{"formula": "La₆MoO₁₂", "sg": "R3̄", "case": "+1.5% (101̄0) biaxial strain, out-of-plane dimension fixed", "xc": "PBEsol", "energy relative to the unstrained structure [meV per atom]": 6.205, "mean in-plane stress σ∥ (positive = tensile) [GPa]": 4.077}
{"formula": "ordered MgSe₀.₅Te₀.₅", "sg": "P4/mmm", "xc": "r2SCAN", "volumetric mass density [g/cc]": 4.516, "nearest-neighbor distance averaged over all atoms [Å]": 2.856, "unit-cell parameter a [Å]": 4.054, "length of lattice vector c [Å]": 5.711, "min. NN distance for Mg [Å]": 2.856}
{"formula": "SnSi4Ge", "sg": "Cm", "xc": "PET-OMat-S (machine-learned potential)", "maximum zone-centre vibrational frequency of the computational cell [cm^-1]": 462.8}
{"formula": "HfWNbC₃", "sg": "I4mm", "xc": "r2SCAN", "E_form [eV/atom]": -0.53}
{"formula": "As₂S₂Se", "sg": "R3̄m", "xc": "PET-OMat-S+D3(BJ) (machine-learned potential)", "elastic modulus C44 [GPa]": 16.16, "VRH Poisson's ratio": 0.266}
{"formula": "Ta₈Al", "sg": "I4/mmm", "case": "(001)-plane biaxial strain: -1%", "xc": "r2SCAN", "remark": "without LO-TO splitting", "ω_max(Γ) [cm^-1]": 322}
{"formula": "Sb4S5", "sg": "P21", "xc": "rVV10", "remark": "without LO-TO splitting", "ω_max(Γ) [cm^-1]": 322}
{"formula": "Mo3Pb", "sg": "Pm-3n", "case": "on the lattice of Mo3Sn", "xc": "HSE06", "calculated band gap [eV]": 0.00}